Computed values

Q: What does RPBE//r2SCAN+rVV10 give for the reaction O-SnMe3* + H2O → O-SnMe2(OH)* + CH4 (co-reactant's ligand exchange; following O-H* + SnMe4 → O-SnMe3* + CH4; the grafted Sn is bonded to one O of the surface) on amorphous InGaZnO₄ surface bearing 6.9 OH groups per nm² (1.16 nm² cell) (remark: r2SCAN+rVV10 missed its lab check on barriers; a lower path may exist; one patch of a glass that a learned potential made)?
A: The ΔE‡ (from the adsorbed state) is 0.83 eV, the transition-state energy relative to the separated reactants is 0.96 eV, the Eb,rev referenced to the adsorbed products is 1.73 eV and the max(Ej − Ei) over all states i and later states j of the reaction path, including the desorbed state is 0.96 eV.

Task: estimate the PBE0-D4//rev-vdW-DF2 result for gaseous GaAsC12H28 in the saturated vapor over solid Ga2(C8H18As)2(Et)4 (C8H18As has SMILES CC(C)(C)[As-]C(C)(C)C) (molecular crystal, space group P2/c, 2 formula units per primitive cell, hypothetical packing copied from the In analogue) (remark: the same calculation in rev-vdW-DF2 missed its lab check on differences between like compounds; melting and decomposition are ignored; this method overstates metal-organics' vapor pressures, on average over tenfold).
Answer: equilibrium mole fraction at the temperature corresponding to a vapor pressure of 1 mmHg 0.00020

Q: What does scalar-relativistic r2SCAN give for an isolated pair of neutral Mo and Pd atoms (lowest electronic state found, relative to the separate atoms) (remark: not checked against measurements)?
A: The pair interaction energy at an interatomic distance of 0.7 Å is 938.0 eV, the pair interaction energy at an interatomic distance of 0.8 Å is 546.6 eV, the pair interaction energy at an interatomic distance of 0.9 Å is 321.4 eV, the pair interaction energy at an interatomic distance of 1 Å is 193.5 eV, the pair interaction energy at an interatomic distance of 1.1 Å is 118.9 eV and the pair interaction energy at an interatomic distance of 1.2 Å is 73.52 eV.

Q: What does detailed balance with unit sticking on r2SCAN+rVV10//rev-vdW-DF2 give for Ni(CH2CHCH2)Cp adsorbed on Ni-terminated δ-Ni2Si(100) (axes b < a < c) (remark: the same calculation in rev-vdW-DF2 missed its lab check on binding energies)?
A: The log10 k_des(200 °C) in s⁻¹ is -19.0, the log10 k_des(300 °C) in s⁻¹ is -12.4 and the log10 k_des(400 °C) in s⁻¹ is -7.8.